DFT results

formula & space group & system & functional & result \\
\hline
Mo$_3$W$_2$Nb$_2$C$_7$ & P3m1, #156 & Ag-for-Mo substitution (Ag$_\text{Mo}$) (site 2 of 3), Ag doping level: 16.7% & GGA-PBEsol & density of states within about 0.4 eV of the Fermi level 0.359 states/eV per atom \\
Pt$_3$Ti$_5$ & P$\bar{4}$m2, #115 & Au-for-Pt substitution (Au$_\text{Pt}$) (12-fold site), substitution level 1/12 & BEEF-vdW & density of states within about 0.4 eV of the Fermi level 0.969 states/eV per atom \\
Fe5Sb4 & I4/m & - & r²SCAN & density of states within about 0.4 eV of the Fermi level 0.605 states/eV per atom; spin polarisation near the Fermi level -26.08 %; largest spin moment on one atom 2.666 μB \\
In$_4$Mg$_9$ & I4/m, #87 & neutral Mg vacancy (V$_\text{Mg}$) (site 1 of 3), periodic cell with 39 atoms & HSE12 & density of states within about 0.4 eV of the Fermi level 0.331 states/eV per atom \\